MACE-MPA-0 (machine-learned potential) gives Nᵢ⁰ in MnPdNi₄ (F4̄3m) (24 atoms per supercell, pure elements as reference) a formation energy of 0.8 eV.